When Mg3LaAl8 [P3m1] is calculated with PBEsol, the c33 is 123.8 GPa, the c44 is 33.55 GPa, the ν_VRH is 0.279, the polycrystalline longitudinal sound velocity is 6.029 km/s, the aggregate shear-wave velocity VS is 3.337 km/s and the θD^el is 411.6 K.